Mn3Ni12Ag (P4/mmm) / DFT-r2SCAN / ωp 5.18 eV / Fermi-surface rms average of vF 4.29 ×10⁵ m/s / bulk resistivity × electron mean free path 10.2 ×10⁻¹⁶ Ω m² / minimum unscreened plasma frequency 4.75 eV / ωp,max 5.39 eV / ρλ product along the best axis 8.91 ×10⁻¹⁶ Ω m²
Y7Co2S2 (Imm2) / DFT-r2SCAN / ωp 1.02 eV / Fermi-surface rms average of vF 1.26 ×10⁵ m/s / bulk resistivity × electron mean free path 67.3 ×10⁻¹⁶ Ω m² / minimum unscreened plasma frequency 0.58 eV / ωp,max 1.42 eV / ρλ product along the best axis 39.0 ×10⁻¹⁶ Ω m²
CaNi3RhC (P6/mmm) / DFT-r2SCAN / ωp 2.26 eV / Fermi-surface rms average of vF 2.15 ×10⁵ m/s / bulk resistivity × electron mean free path 22.8 ×10⁻¹⁶ Ω m² / minimum unscreened plasma frequency 1.94 eV / ωp,max 2.79 eV / ρλ product along the best axis 14.9 ×10⁻¹⁶ Ω m²
SrCuZn2 (R-3m) / DFT-r2SCAN / ωp 5.90 eV / Fermi-surface rms average of vF 7.62 ×10⁵ m/s / bulk resistivity × electron mean free path 12.1 ×10⁻¹⁶ Ω m² / minimum unscreened plasma frequency 3.12 eV / ωp,max 6.88 eV / ρλ product along the best axis 9.22 ×10⁻¹⁶ Ω m²